DFT results

* Ta(CH3O)N* dissociation into Ta(CH3O)* and N* on the N-terminated ε-TaN(10-11) surface: rev-vdW-DF2 (remark: the saddle has no imaginary mode on a rigid slab) Ta-N distance in the transition state (breaking bond) 3.39 Å, net Bader charge on the adsorbate in the transition state -0.48 e, zero-point correction to the forward barrier -0.02 eV
* beta-Si3N4 (P63/m), Hg-for-Si substitution, most stable configuration of each charge state: r2SCAN meta-GGA (remark: not checked against measurements) lowest principal value of the elastic dipole (positive if it expands the crystal) (charge -2, Fermi level at the valence band top) 20.9 eV, middle principal value of the elastic dipole (positive if it expands the crystal) (charge -2, Fermi level at the valence band top) 31.4 eV, highest principal value of the elastic dipole (positive if it expands the crystal) (charge -2, Fermi level at the valence band top) 32.0 eV
* a-In-Zn-O (cation ratio In:Zn = 2:1), In atom (bonded to 4 O at 2.03 to 2.18 Å), defect-free quenched configuration #1: r2SCAN meta-GGA (remark: such values missed their lab check, which had only other elements; a learned potential made the glass) quadrupole coupling C_Q of ¹¹⁵In -286 MHz, field-gradient asymmetry η 0.76
* 4H-SiC, defect pair of a vacant Si site and a Sn-for-Si substitution, in the most stable geometry along its diffusion pathway: r2SCAN meta-GGA (remark: a rival form or path lies close; not checked against measurements) relaxation volume (charge -2, Fermi level at the valence band top) 13.1 Å³, relaxation volume (charge -2, Fermi level at the conduction band bottom) 12.4 Å³
* unpassivated germanium (100) in the p(2×2) tilted-dimer structure, C atom (in C2H5; bonded to 3 H and C) of reacted ZnEt2 (split into C2H5Zn (on Ge) and C2H5 (on Ge)), adsorption density 0.78 nm⁻²: r2SCAN on r2SCAN+rVV10 geometries (remark: other products may be lower) Bader charge of C (ground state) -0.02 e, Bader charge of C (with the core hole, counting its charge) -1.10 e, adsorbate's gain of Bader electrons with the core hole (which overstates the charge transfer) 0.20
* trifluoroacetylacetone (enol) adsorbed on Ir(111), with a quarter layer of O in fcc hollows (2×2), adsorbed as the whole molecule, 0.98 per square nanometre: vdW-DF2 (remark: a bond of the surface opens) shortest bond from adsorbate C to surface O 1.33 Å
* cubic Ni3Al (Pm-3m), F_i migration, at the highest-energy saddle point for 3D diffusion, F coordinated by 2 Al and 4 Ni: r2SCAN meta-GGA (remark: run without spin, though r2SCAN would give the crystal moments; rough, from a coarse k-mesh) relaxation volume 12.7 Å³
* gaseous Mo(PhEt)(CO)2, name: dicarbonyl(ethylbenzene)molybdenum: PBE0-D3(BJ)//ωB97X-D3(BJ) (remark: not checked against measurements) vertical ionization energy 6.91 eV, adiabatic ionization energy 6.70 eV, vertical electron affinity 0.96 eV, adiabatic electron affinity 1.21 eV, anion vertical detachment energy 1.40 eV